Calculations on orthorhombic NbAlB (space group Cmcm) with r2SCAN meta-GGA yield a plasma frequency ω_p of 4.75 eV, a root-mean-square Fermi velocity of 5.35 ×10⁵ m/s, a λ × ρ_0 of 12.6 ×10⁻¹⁶ Ω m², a smallest principal plasma frequency of 2.60 eV, a maximum plasma frequency of 5.84 eV and a resistivity × MFP along the best axis of 9.19 ×10⁻¹⁶ Ω m².
With r2SCAN meta-GGA, we obtain for Ta4W3 (space group I4/mmm) a plasma frequency ω_p of 6.75 eV, a root-mean-square Fermi velocity of 6.04 ×10⁵ m/s, a λ × ρ_0 of 7.08 ×10⁻¹⁶ Ω m², a smallest principal plasma frequency of 5.72 eV, a maximum plasma frequency of 7.21 eV and a resistivity × MFP along the best axis of 6.11 ×10⁻¹⁶ Ω m².
Calculations on tetragonal ZrPd3Zn2 (space group P4/mmm) with r2SCAN meta-GGA yield a distance between the nearest palladium and zinc atoms of 2.63 angstrom and a distance between the nearest zirconium and palladium atoms of 2.91 angstrom.
Calculations on trigonal K3H2Cl (space group P-3m1) with r2SCAN+rVV10 yield an in-plane (ab) hole effective mass of 5.8 m₀.